Within DFT (PBEsol), a (11-20) slab of MnCoSn in P6₃/mmc (4.3 Å film) is found to have a surface energy of 1.34 J m⁻².
Experimentally, the (001) surface of KI (Fm-3m) has a surface energy of 0.139 J/m² ((001) face, extrapolated to 0 K, cleavage or contact angle). A (001) slab of rocksalt KI (17.5 Å film) was studied in SCAN (remark: doubtful: it includes the strain energy of another functional's geometry), where its surface energy equals 0.11 J m⁻².
Within EAM (force field), a (001) slab of B19 TiPt in Pmma (4.8 Å film) is found to have a surface energy of 1.63 J m⁻².
The (11-20) surface of PbSnSSe in R3m (6.3 Å film) was studied in vdW-DF-cx (remark: doubtful: it includes the strain energy of another functional's geometry), where its surface energy equals 0.66 J m⁻².
The (001) surface of Co2GeSi in P21 (9.0 Å film) was studied in DFT (PBEsol), where its surface energy equals 2.22 J m⁻².
A (100) slab of ZrLi in P4/nmm (4.5 Å film) was studied in PET-OMAD-S (machine-learned potential), where its surface energy equals 1.28 J m⁻².
A (11-20) slab of CdCuSe₂ in R3m (4.0 Å film) was studied in MACE-MPA-0 (machine-learned potential), where its surface energy equals 0.17 J m⁻².
Within DFT-LDA, the (11-20) surface of MoP in P-6m2 (6.4 Å film) (remark: doubtful: it includes the strain energy of another functional's geometry) is found to have a surface energy of 2.76 J m⁻².
A (10-10) slab of BaTaS₃ in P6₃/mmc (5.9 Å film) was studied in DFT (PBEsol), where its surface energy equals 0.31 J m⁻².
A (10-10) slab of Ti₃CN₂ in P-3m1 (5.2 Å film) was studied in DFT (PBE), where its surface energy equals 2.96 J m⁻².
Within PET-OMat-S (machine-learned potential), a (10-10) slab of CsMgCl₃ in P6₃/mmc (18.7 Å film) is found to have a surface energy of 0.08 J m⁻².
Within DFT (PBE), a (11-20) slab of TaSiC₂ in R3m (6.4 Å film) (remark: doubtful: it includes the strain energy of another functional's geometry) is found to have a surface energy of 1.96 J m⁻².
A (110) slab of PtPdZn₂ in Pmmm (4.4 Å film) was studied in DFT (PBE) (remark: doubtful: it includes the strain energy of another functional's geometry), where its surface energy equals 1.11 J m⁻².
A (11-20) slab of HfTaC₂ in R-3m (9.7 Å film) was studied in r²SCAN+SOC (remark: doubtful: it includes the strain energy of another functional's geometry), where its surface energy equals 3.69 J m⁻².
A (10-10) slab of V₂WC₃ in P-62c (8.5 Å film) was studied in DFT (PBEsol), where its surface energy equals 3.17 J m⁻².
Experimentally, Cu (Fm-3m) has a mean surface energy of 1.725 J/m² (crystal-vapor). Within MACE-MPA-0 (machine-learned potential), a (110) slab of Cu (7.6 Å film) is found to have a surface energy of 1.51 J m⁻².